DFT results

* Ni8Cu3 [C2/m], neutral Cu-on-Ni antisite (next to 2 Cu and 10 Ni), 33-atom cell, Ni-rich: DFT-r2SCAN formation enthalpy -0.05 eV
* tetragonal YScRhPt [P4mm], point defect Pt(Rh)×, 32-atom supercell, elemental reference states: DFT-PBEsol formation enthalpy -0.56 eV
* tetragonal MgScNi [P4/mmm], point defect V(Ni)×, 24-atom supercell, elemental reference states: r2SCAN-L (remark: doubtful: it includes the strain energy of another functional's geometry) formation enthalpy 1.20 eV
* Mg3Cd4ZnO8 [Pmm2], neutral O vacancy (next to 1 Cd and 5 Mg), 32-atom cell, from the pure elements: N12 (remark: doubtful: it includes the strain energy of another functional's geometry) formation enthalpy 4.48 eV